Formula, Symmetry, System, Theory, Remark, Result
HfO₂, P4₂/nmc, "(100) face, film 8.9 angstroms in thickness", r2SCAN meta-GGA, doubtful: the cell's symmetry or starting geometry may have kept it from a lower structure, ionization potential (IP) 5.29 eV
NbNiAs, Pnma, "(001) face, film 14.4 angstroms in thickness", HSE06 hybrid DFT, -, electronic density of states near the Fermi level (within about 0.2 eV) 0.349 states/eV per atom
YAgW₂O₈, C2/m, "neutral point defect V_W (6-fold site), calculated in a cell of 24 atoms", WC, -, net spin magnetisation per cell 2 μB; largest single-site spin moment (m_max) 0.522 μB
KLi₂Sb, Pmmn, -, DFT (PBEsol), -, atomic volume 26.8 Å³ per atom